Computed values

Task: estimate the r2SCAN+rVV10 result for Si(111):H with one H on every top-layer Si atom, after uptake of 1.7 HCl per nm² (cell area 1.15 nm²) (remark: a rebuilt layer, which a real surface needn't reach; from a provisional projection).
Answer: ICOHP(H-Si), mean for added H bonded to 1 Si -6.11 eV and avg. H-Si bond order from ICOBI, added H on 1 Si 0.93

Q: What does r2SCAN+rVV10 give for the initially bare NiSi(010) surface (Pnma, shortest axis b) at an adsorbed H coverage of 3.5 nm⁻² (cell area 1.13 nm²) (remark: from a provisional projection; the starting surface has a lower form)?
A: The ICOHP(H-Si), mean for added H bonded to 1 Si is -5.94 eV and the avg. H-Si bond order from ICOBI, added H on 1 Si is 0.87.